DFT results

Calculations on SrRh2Se4 (P2/c) with r2SCAN meta-GGA yield a volume per atom of 23 Å3/atom.
With GGA-PBEsol, we obtain for Ta12CrGa5C6 (P-62m) a volume per atom of 14 Å3/atom.
With r2SCAN+rVV10, we obtain for Cu4SnO4 (P1) a volume per atom of 11 Å3/atom.
Calculations on KBa5Hf4RuTcO18 (P2/m) with r2SCAN meta-GGA yield a volume per atom of 14 Å3/atom.
Calculations on PtTiO4 (P2_1/c) (treated as non-magnetic) with r2SCAN meta-GGA yield a volume per atom of 11 Å3/atom.
Calculations on W7Ge3 (P4/nmm) with r2SCAN meta-GGA yield a volume per atom of 15 Å3/atom.
Calculations on Ni3GeO5 (P-1) with r2SCAN+U yield a volume per atom of 10 Å3/atom.
With r2SCAN meta-GGA, we obtain for RbN (Pmmm) a volume per atom of 34 Å3/atom.
With r2SCAN+rVV10, we obtain for Y3RuSb6 (Pmmn) a volume per atom of 26 Å3/atom.
Calculations on Ba3MoOSe4 (Cm) with r2SCAN meta-GGA yield a volume per atom of 29 Å3/atom.
Calculations on NiCo3S4 (R-3m) with r2SCAN+rVV10 yield a volume per atom of 14 Å3/atom.
With r2SCAN meta-GGA, we obtain for MnTa5N3 (Cm) a volume per atom of 13 Å3/atom.